With GGA-PBEsol, we obtain for Si substituting for Al in ZrCu4Al (F-43m) (1 in 4) a N(E) within ~0.4 eV of E_F of 0.594 states/eV per atom.
With HSE06 hybrid DFT, we obtain for the (10-10) face of rhombohedral CoNi3 (R-3m, No. 166) (4.9-Å-thick slab) (remark: doubtful: the cells may be in different spin or electronic states, so their differences needn't come from the stated change) a N(E) within ~0.2 eV of E_F of 0.278 states/eV per atom, a near-E_F spin polarization of -7.27 % and a maximum atom-resolved spin moment of 2.208 μ_B.
Calculations on AgIn8 (I4/mmm) with SevenNet-0 (machine-learned potential) yield a mean atomic volume of 26.3 Å³ per atom.
Calculations on Zn-site Hg (Hg_Zn) in β-zinc molybdate (1-in-4 replacement) with r2SCAN meta-GGA yield a lattice parameter a of 4.768 Å, a unit-cell edge length b of 5.851 Å, a c-axis lattice parameter of 4.926 Å, a mean dopant–neighbour distance over the 6 closest atoms of 2.288 Å and a ΔV_atom/V_atom of 5.076 %.
With GGA-PBEsol, we obtain for the (001) surface of Cd2SSe (Pmmn) (7.8 Å film) a surface energy per unit area of 0.52 J m-2.
Calculations on the (001) face of tetragonal Ca4PbTe5 (I4/mmm, No. 139) (15.8-Å-thick slab) with HSE06 hybrid DFT yield a valence band maximum below the vacuum level of 4.60 eV.
With HSE06 hybrid DFT, we obtain for the (100) surface of Ga5NPAs3 (Imm2) (7.6 Å film) a valence band maximum below the vacuum level of 5.20 eV.
With PET-OMat-S (machine-learned potential), we obtain for the (10-10) face of hexagonal Sc3FeGa3Sn2 (P-62m, No. 189) (12.0-Å-thick slab) a surface energy per unit area of 0.80 J m-2.
Calculations on monoclinic ScGaIn2N4 (Pm, No. 6) with r2SCAN meta-GGA yield a highest zone-center phonon frequency of the computed cell of 637.6 cm-1.
With GGA-PBEsol, we obtain for In2Al (C2/c) a formation energy of 0.08 eV per atom.
Calculations on a neutral Mn vacancy defect (Vac_Mn) (site 2 of 3) in trigonal Mn3Se4Te2 (P3m1, No. 156) (36-atom supercell, referenced to the pure elements) with DFT-LDA (remark: doubtful: it includes the strain energy of another functional's geometry) yield an E_form of 3.19 eV.
Calculations on Te-site Sb (Sb_Te) (site 3 of 4) in trigonal ordered ZnSe0.5Te0.5 (P3m1, No. 156) (1-in-12 replacement) with DFT-LDA (remark: doubtful) yield a net μ_spin per cell of 0.411 μ_B and a maximum atom-resolved spin moment of 0.120 μ_B.
With WC, we obtain for hexagonal ZrPtSi (P63mc, No. 186) a N(E) within ~0.4 eV of E_F of 0.268 states/eV per atom.
Calculations on a neutral Pd vacancy defect (Vac_Pd) in monoclinic Sr2PdAg (P21/m, No. 11) (32-atom supercell, referenced to the pure elements) with GGA-PBEsol yield an E_form of 1.18 eV.
Calculations on a (0001) film of Li2NiO2 (about 10 Å thick) with HSE12 yield a magnetic moment per atom of 0.40 Bohr magnetons per atom.
With r²SCAN+D3(BJ), we obtain for the (010) face of orthorhombic BaZn2Sb2 (Pnma, No. 62) (9.0-Å-thick slab) a surface energy per unit area of 0.66 J m-2.
With r²SCAN+D3(BJ)+SOC, we obtain for the (110) face of cubic Fr2NaAsBr6 (Fm-3m, No. 225) (7.8-Å-thick slab) (remark: doubtful: it includes the strain energy of another functional's geometry) a surface energy per unit area of 0.21 J m-2.
With r2SCAN meta-GGA, we obtain for the (110) surface of SrSbS2I (P21/m) (8.4 Å film) a valence band maximum below the vacuum level of 6.27 eV.
With r2SCAN meta-GGA, we obtain for the (100) surface of LaBi3 (I4/mmm) (4.7 Å film) a workfunction of 3.74 eV.
Calculations on orthorhombic Cs2SnBrI3 (Immm, No. 71) with GGA-PBEsol yield a formation energy of -1.35 eV per atom.
With r²SCAN+SOC, we obtain for orthorhombic ScPtGa (Pnma, No. 62) a N(E) within ~0.4 eV of E_F of 0.440 states/eV per atom.
Calculations on the (11-20) face of hexagonal BaAg2 (P6/mmm, No. 191) (12.0-Å-thick slab) with r²SCAN+SOC yield a N(E) within ~0.2 eV of E_F of 0.359 states/eV per atom.
Calculations on a neutral Te vacancy (next to 1 Cd and 3 Hg) in Cd2Hg4Se3Te3 (Cm) (36-atom cell, from the pure elements) with r²SCAN+D3(BJ) (remark: doubtful: it includes the strain energy of another functional's geometry) yield an E_form of 1.66 eV.
With r²SCAN+SOC, we obtain for a neutral Nb-on-Mo antisite (site 1 of 6) in NbMo11Al4 (Amm2) (32-atom cell, from the pure elements) (remark: doubtful: it includes the strain energy of another functional's geometry) an E_form of -0.07 eV.
Calculations on a neutral W-on-Rh antisite (next to 12 Rh) in WRh7 (Fm-3m) (32-atom cell) with HSE06 hybrid DFT yield a N(E) within ~0.4 eV of E_F of 0.564 states/eV per atom.
Calculations on a neutral H interstitial in CsHgAlF6 (P312) (27-atom cell) with r²SCAN+D3(BJ)-ATM yield a theoretical widest DOS gap near the Fermi level E_F of 2.254 eV and a theoretical occupied-unoccupied gap of 0.698 eV.
With r²SCAN+rVV10, we obtain for orthorhombic iron tetrachloride (FeCl4) (Cmmm, No. 65) a theoretical occupied-unoccupied gap of 0.000 eV.
With GGA-PBEsol, we obtain for the (100) face of tetragonal Ti2Pt2Pd (P4/mbm, No. 127) (14.6-Å-thick slab) a theoretical energy gap of 0.00 eV.
Calculations on a (001) film of CaCo4Sn6 (thickness t ≈ 9 Å (ordered-cell indices), Pb substitution at the outermost Sn sites) with GGA-PBEsol yield a N(E) within ~0.2 eV of E_F of 0.600 states/eV per atom.
Calculations on tetragonal YPdBC (P4/nmm, No. 129) with r2SCAN meta-GGA yield a mean atomic volume of 13.6 Å³ per atom.
With HSE06 hybrid DFT, we obtain for the (110) surface of MgSO4 (I41/amd) (7.0 Å film) a mean NN distance of 1.583 Å, a film thickness measured between the outermost atomic centers of 6.427 Å and a minimum nearest-neighbour distance of 1.465 Å.
Calculations on monoclinic MgCdHf2Pt3 (Pm, No. 6) with PET-MAD-S 1.6 (machine-learned potential) yield a formation energy of -0.88 eV per atom.